Simulation summary

gaseous Ge(OH)(Me-amd), name: (N,N'-dimethylacetamidinato)(hydroxo)germanium by ωB97M-V//ωB97X-D3(BJ) -> N 2p share of the orbital emptied by vertical ionization 86 %, H 1s share of the orbital emptied by vertical ionization 10 %, root-mean-square radius of the orbital emptied by vertical ionization 1.8 Å